Computed values

| Formula | Space group | Theory | Average volume per atom [Å3/atom] |
|---|---|---|---|
| Rb2TiO3 | C2/m | r²SCAN | 20.3 |
| ScLi₂O₂F | Pmmn, No. 59 | r²SCAN | 9.6 |